DFT results

At the transition-state theory on HSE06-D3(BJ)//r2SCAN+rVV10 level, the reaction Si-H* + Ru(dmbd)(CO)3 → Si-Ru(CO)3(dmbd·H)* (Ru(dmbd)(CO)3 = tricarbonyl(2,3-dimethylbutadiene)ruthenium) on Si(110), with one H on each top Si atom (1.25 nm² cell, gas at 10 Pa) (remark: r2SCAN+rVV10 missed its lab check on sticking probabilities; the product can fall back, so it assumes a further step that takes 1 s; with estimated vibrations) shows a log10 of the net rate per site in s⁻¹, ignoring competing reactions (150 °C) of -15.9, a log10 of the net rate per site in s⁻¹, ignoring competing reactions (250 °C) of -15.4, a log10 of the net rate per site in s⁻¹, ignoring competing reactions (350 °C) of -15.1 and a log10 of the net rate per site in s⁻¹, ignoring competing reactions (450 °C) of -14.9.